Simulation summary

When Ag in an interstitial position (Ag_i) in wurtzite gallium nitride (charge +2, spin 1/2, about Cs symmetry, nucleus: Ga with 4 N at 1.94 to 1.96 Å, 2.68 Å from the atom with the most spin) is calculated with HSE06 (remark: the isotropic part lacks core polarization), the smallest-magnitude principal value of the ⁶⁹Ga hyperfine tensor is -21.4 MHz, the middle principal value of A(⁶⁹Ga) by magnitude is -22.3 MHz and the principal value of A(⁶⁹Ga) with the greatest magnitude is -22.5 MHz.

We ran r2SCAN on HSE06 geometries on Al replacing Zr next to an O monovacancy (Al_Zr–V_O) in ordered Hf0.5Zr0.5O2 (Pc) (polar orthorhombic phase, Hf and Zr in alternate (001) planes, charge 0, spin 1/2, on the O site with 2 Hf and 2 Zr at a mean 2.19 Å, about C1 symmetry, nucleus: O with 2 Hf at 2.11 to 2.19 Å and 2 Zr at 2.19 to 2.36 Å, 4.11 Å from the atom with the most spin) and found that its Voronoi spin population of the atom is 0.049 electrons.

We ran r2SCAN+rVV10 on a Cl atom (bonded to Mo; accepting an H bond from O; one of 2 alike) of intact adsorbed MoCl5 on trimethylsilylated α-cristobalite SiO2(101) (2.4 OSiMe3/nm², 2.4 OH/nm²) (surface coverage 0.61 nm⁻²) (remark: one of several forms of this termination) and found that its d_Cl-Mo is 2.35 Å, its length of the hydrogen bond accepted from oxygen, measured between H and the acceptor is 2.49 Å and its height above the topmost non-hydrogen atom of the adsorbate-free surface is -1.4 Å.

We ran r2SCAN+rVV10//rev-vdW-DF2 on the reaction Al(N(CH3)2)F2* → Al(N(CH3)2)F* + F* on Al-terminated NiAl(100) (remark: this method puts whole depositions too far uphill) and found that its reaction energy relative to isolated adsorbed species, without coadsorbate interactions is 0.10 eV.

When supported Bi_2 on the bare CoSi2(111) surface terminated by the Si-Co-Si trilayer (lowest-energy structure found, unreacted with the surface) is calculated with r2SCAN+rVV10 (remark: this method missed its lab check), the Eb = [n E_adatom/slab − E_cluster/slab − (n − 1) E_slab]/n is -0.35 eV, the E_(N−1) + E1 − EN (adsorbed clusters and isolated adatom) is -0.69 eV and the cluster binding energy per atom with respect to atoms in vacuum (> 0 if bound) is 3.45 eV.

When an O atom (neighbours Zn at 1.84 Å (which has 4 O), Zn at 1.86 Å (4 O), In at 2.05 Å (5 O); 3.91 Å from the defect) at interstitial H (charge -1; as H on metal; nearest metals Zn at 1.6 Å, In at 2.0 Å, Zn at 2.4 Å, Zn at 2.7 Å and Zn at 3.1 Å) in amorphous InZnO_x (In/Zn = 1/1) is calculated with HSE06 on r2SCAN geometries (remark: such values missed their lab check; a learned potential made the glass; usually not the lowest form at this charge; includes a lasting rearrangement of the glass), the ¹⁷O quadrupolar coupling constant C_Q is 4.83 MHz and the asymmetry parameter η of the electric field gradient tensor is 0.57.

When an interfacial N dangling bond backed by three Ga, with F added, in SiO2 on the polar faces of Al0.25Ga0.75N (interface 2 (SiO2 on N-polar Al0.25Ga0.75N(000-1)), 1.1 Å into the Al0.25Ga0.75N) is calculated with r²SCAN (remark: one site in one model; the site was built around H, so may be tight; a lower structure may be missing; the passivant doesn't stay bonded at the defect; the defect moves or rebonds away from this site; not checked against measurements), the passivation energy referenced to molecular F2 (negative = exothermic, EF at mid-gap of Al0.25Ga0.75N) is -1.54 eV and the defect passivation reaction energy from HF evolving 1/2 H2, exothermic negative, EF at midgap of Al0.25Ga0.75N is 1.28 eV.

We ran HSE06 ΔSCF on r2SCAN+rVV10 geometries on an N atom (in H3N2; bonded to H and N, and to Ge of the surface) of the adsorbed product of the step N2H4 → NHNH2* + H* (N2H4 dissociates at a bond to H) on bare Ge(100), with buckled dimers (p(2×2)) (coverage 0.78 per nm²) (remark: not checked against measurements; the product may have lower forms) and found that its N 1s core-level shift (CLS) from the line of N with bonds to 2 H and to N in gas-phase N2H4 is -1.89 eV.

When an O atom (bonded to 2 In and 1 Zn; 3.31 Å from the defect) at an O vacancy with one H 4.2 Å away (charge -1; as H on metal; the missing O was bonded to 2 In and 2 Zn; the metals nearest to the vacant site are In at 1.6 Å, Zn at 2.0 Å, Zn at 2.5 Å, In at 3.1 Å and Zn at 3.3 Å) in amorphous InZnO_x (In/Zn = 1/2) is calculated with HSE06 on r2SCAN geometries (remark: such values missed their lab check; a learned potential made the glass; it may ionize in a larger cell; metals trap two of the electrons, and in HSE06 such forms are almost never as stable as charge +1), the ¹⁷O quadrupolar coupling constant C_Q is -4.42 MHz.

We ran r²SCAN on an O atom (bonded to 2 In and 1 Ga; 3.65 Å from the defect) at interstitial H (charge -1; as a hydroxyl; nearest metals Zn at 2.2 Å, In at 2.4 Å, In at 2.6 Å, In at 2.8 Å and Ga at 3.3 Å) in amorphous In-Ga-Zn-O (In:Ga:Zn = 2:3:1) (remark: such values missed their lab check; a learned potential made the glass; metals trap two of the electrons, and in HSE06 such forms are almost never as stable as charge +1) and found that its ¹⁷O quadrupolar coupling constant C_Q is 5.72 MHz and its asymmetry parameter η of the electric field gradient tensor is 0.69.

When a Zn atom (bonded to 4 O; 3.98 Å from the defect) at an O vacancy (charge +2; the missing O was bonded to 1 Ga and 2 Zn; nearest metals Zn at 1.8 Å, Ga at 1.9 Å, Zn at 2.2 Å, Ga at 3.1 Å and Zn at 3.4 Å) in amorphous GaZnO_x (Ga/Zn = 1/2) is calculated with LAK on r2SCAN geometries (remark: such values missed their lab check; a learned potential made the glass; includes a lasting rearrangement of the glass), the electric quadrupole interaction constant C_Q(⁶⁷Zn) is -13.5 MHz.

We ran r2SCAN+rVV10 on an O atom (bonded to 3 Ta of the surface) of reacted NO (split into N (on Ta) and O (on Ta)) on clean Ta(110) surface (surface coverage 0.81 nm⁻²) (remark: other products may be lower) and found that its closest O–Ta contact distance to the surface is 1.99 Å, its longest O–Ta(surf) bond length is 2.08 Å and its height above the topmost non-hydrogen atom of the adsorbate-free surface is 1.2 Å.

When C replacing O (C_O) in ferroelectric orthorhombic hafnium oxide (4-fold Hf-coordinated O site, mean distance 2.18 Å, total magnetic moment 0 μB for q = +2 and 1 μB for q = +1, metastable configuration for q = +2) is calculated with HSE06, the total mass-weighted distortion ΔQ (+2/+1) is 3.48 amu^½ Å and the maximum atomic displacement between charge states +2 and +1 is 0.27 Å.

We ran r2SCAN+rVV10 on the reaction Si-C + CH3OH → Si-OCH3 + H-C of one molecule with one Si-C bond in organosilicate glass (SiCOH) with CH2 as a quarter of its bridges (modelled as Si32C16O48H32) (at one 1.85 Å bond picked as typical, with the attacked Si bonded to 2 O and 2 C, and the leaving C to 2 H and 2 Si at angles of 109°, 109° and 110° to the bond) (remark: barely checked against measurements; the glass is a bond-switching model; probably about 0.2 eV too low, to judge by coupled cluster on molecules) and found that its energy of the activated complex relative to the free gas and the bare glass is 1.79 eV and its activation energy relative to the molecule's lowest-energy state next to the bond is 2.00 eV.

We ran RPBE//rev-vdW-DF2 on the elementary step MoO2I2* → MoOI2* + O* on Al-covered Mo(321) with 5.4 preadsorbed Al atoms per nm² (1.11 nm² surface supercell) and found that its apparent activation barrier, referenced to the gas-phase reactant is -3.28 eV and its change in transition-state energy from the clean surface, with both energies relative to the gas is 1.44 eV.

When a C atom (in C8H24N4Ta; bonded to 3 H and N; one of 8 alike) of the adsorbed product of the step O-H* + Ta(NMe2)5 → O-Ta(NMe2)4* + HNMe2 on hydroxylated cubic bixbyite In2O3(111) (3.4 bridging OH/nm²) (surface coverage 0.56 nm⁻²) is calculated with r2SCAN ΔSCF on r2SCAN+rVV10 geometries (remark: not checked against measurements; the product may have lower forms), the C 1s CLS relative to the C bound to 3 H and N in gas-phase PDMAT is -0.49 eV, the initial-state part of the C 1s shift (relative to C bonded to 3 H and N in gaseous Ta(NMe2)5) is 0.24 eV and the final-state (screening) part of the C 1s shift (relative to C bonded to 3 H and N in gaseous Ta(NMe2)5) is -0.73 eV.

When Ti on Al's site in wurtzite AlN (P63mc) (charge -1, spin 1, about C3v symmetry, nucleus: N with 3 Al at 1.84 Å and 1 Ti at 2.22 Å, 2.22 Å from the atom with the most spin) is calculated with DD-PBE0 on HSE06 geometries, the a_iso(¹⁴N) is -2.52 MHz, the ¹⁴N dipolar HFCC A_dip (A∥ = A_iso + 2A_dip) is -0.33 MHz, the ¹⁴N quadrupole coupling constant e²qQ/h is -0.17 MHz and the Voronoi spin population of the atom is 0.046 electrons.

We ran binary-encounter-Bethe (BEB) theory on G0W0 levels//ωB97X-D3(BJ) on gaseous IF7 (name: iodine heptafluoride) (remark: not checked against measurements) and found that its k_ion (Maxwellian electrons, kBT = 2 eV) is 1.7e-17 m³/s, its k_ion (Maxwellian electrons, kBT = 3 eV) is 3.5e-16 m³/s, its k_ion (Maxwellian electrons, kBT = 5 eV) is 4.7e-15 m³/s and its k_ion (Maxwellian electrons, kBT = 10 eV) is 4.2e-14 m³/s.

When the reaction HCl(g) → HCl(surface, split or whole) on hydroxylated α-Al2O3(1-102), with 4.1 terminal OH and 4.1 bridging OH per nm², after adsorbing 4.9 HCl per nm² (surface unit cell of 1.22 nm²) is calculated with r2SCAN+rVV10 (remark: not checked against measurements; the starting surface has a lower form), the cumulative average reaction energy up to this coverage, starting from zero is -1.78 eV and the mean differential reaction energy over the coverage step from 3.3 per nm² to this coverage is -1.11 eV.

We ran r²SCAN on Zr replacing Ta (Zr_Ta) in ferroelectric lithium tantalate and found that its Zr displacement from the ideal lattice site, charge state +3 is 0.16 Å.

When the gas-phase dissociative ionization e⁻ + LaH(NMe2)2 → La(NMe2)2 + H⁺ + 2 e⁻ is calculated with PBE0-D3(BJ)//ωB97X-D3(BJ) (remark: not checked against measurements), the thermochemical threshold at 0 K is 16.41 eV.

We ran r2SCAN on r2SCAN+rVV10 geometries on I41/amd TiO2 (anatase) as a freestanding (101) slab 6 cation layers thick (2×1 cell, bare, Ta–N codoped (1 Ta for Ti, 1 N for O) per 39 Å² cell, dopants in the second cation layer) (remark: the same calculation in r2SCAN+rVV10 missed its lab check) and found that its segregation energy relative to the film midplane, with E_seg < 0 meaning segregation is favourable is -0.153 eV per Ta.

We ran PW6B95-D3(BJ)//ωB97X-D3(BJ) on the gas-phase protolysis Pt(MeCp)(CH3)3 + HBr → Pt(MeCp)(CH3)2Br + CH4 (remark: the same calculation in ωB97M-V missed its lab check on activation energies) and found that its enthalpy of the singlet transition state for step 2 of 2 relative to the separated reactants at 298 K is 73.7 kJ mol⁻¹.

We ran RPBE on r2SCAN+rVV10 geometries on one lead atom on an unsupported 1H-WSe2 monolayer with two neighbouring columns of selenium removed (remark: the same calculation in r2SCAN+rVV10 missed its lab check) and found that its binding energy at the most stable site, relative to the free atom (positive = bound) is 2.40 eV, its saddle-point energy for passing through, measured from the free-atom limit is 0.25 eV, its energy relative to an adatom on the pristine sheet at its deepest site is -1.98 eV and its energy of the penetration transition state referenced to the adatom on the pristine sheet is 0.67 eV.

We ran HSE06 at r2SCAN's lattice on C replacing O next to Ge replacing Ga (C_O–Ge_Ga) in monoclinic gallium oxide (charge state 0, 3-fold coordinated O site and 4-fold coordinated Ga site, C1 symmetry) and found that its C–Ge bond length at the defect is 1.830 Å.

When gaseous SeCl(NH2) (name: amidochloroselenium) is calculated with binary-encounter-Bethe (BEB) theory on G0W0 levels//ωB97X-D3(BJ) (remark: not checked against measurements), the total ionization cross section at an incident electron energy of 70 eV is 10.6 Å², the total ionization cross section at an incident electron energy of 100 eV is 10.1 Å², the total ionization cross section at an incident electron energy of 200 eV is 7.72 Å², the total ionization cross section at an incident electron energy of 500 eV is 4.39 Å² and the total ionization cross section at an incident electron energy of 1000 eV is 2.63 Å².

When wurtzite ZnO:Na (8.33% of cation sites) with compensating O vacancies (4.17% of O sites) (σ = 0, monodomain, single SQS configuration, Zn44Na4O46) is calculated with PBEsol (remark: not checked against measurements; the gap is narrow, which makes responses unsure), the stiffness coefficient C11 is 159 GPa, the stiffness coefficient C12 is 96 GPa, the stiffness coefficient C13 is 85 GPa, the stiffness coefficient C33 is 172 GPa and the stiffness coefficient C44 is 30 GPa.

We ran HISS on a Si vacancy with 3 added H near the amorphous SiO2/amorphous InGaZnO4 interface (1.8 Å from interface 1 on the amorphous SiO2 side) (remark: one site in one model; includes a wider rearrangement of the stack; not checked against measurements) and found that its E_reaction (passivation, H2 reservoir) at EF = E_midgap of amorphous InGaZnO4, negative for exothermic is -6.50 eV.

When S replacing N next to Si replacing B (S_N–Si_B) in zincblende boron nitride (q = 0) is calculated with r²SCAN, the Bader charge on a single B atom at 2.9 Å from the defect centre is 1.05 e, the average net Bader charge of 2 boron atoms at a distance of 3.1 Å from the defect centre is 2.19 e, the average net Bader charge of 2 nitrogen atoms at a distance of 3.5 Å from the defect centre is -2.23 e, the Bader charge on a single N atom at 4.1 Å from the defect centre is -2.16 e and the Bader charge on a single B atom at 4.9 Å from the defect centre is 2.20 e.

When an O atom (neighbours Ga at 1.84 Å (which has 4 O), Ga at 1.86 Å (4 O), Zn at 1.95 Å (4 O)) in amorphous Ga-Zn oxide (Ga:Zn = 1:1) (defect-free, quenched sample 8, rearranged to a lower form, 1 eV broadening, energy scale calibrated to ZnO's measured peak) is calculated with LAK with a full core hole on r2SCAN geometries (remark: not checked against measurements; a learned potential made the glass), the O K-edge absorption cross section at the 1st of 3 peaks is 0.96 Mb, the O K-edge XAS peak cross-section (peak 2 of 3) is 1.25 Mb and the absolute height of the 3rd of 3 oxygen K-edge absorption peaks is 0.37 Mb.

We ran PW6B95-D3(BJ)//ωB97X-D3(BJ) on the gas-phase silylation Co(acac)2 + SiHCl3 → Co(SiCl3)(acac) + Hacac (Hacac: acetylacetone (enol), acac: acetylacetonate) (remark: not checked against measurements; the saddle lies below the separated products) and found that its enthalpy change from separated reactants to the quartet-path TS at 298 K is 130.8 kJ mol⁻¹.

We ran RPBE//rev-vdW-DF2 on dissociation of adsorbed O2 into 2 adsorbed O on Ru(10-15) precovered with 1.2 2,3-dimethylbutadiene per nm² (1.69 nm² cell, dmbd: 2,3-dimethylbutadiene) (remark: any barrier to entering the layer is left out) and found that its apparent activation barrier, referenced to the gas-phase reactant is -2.25 eV.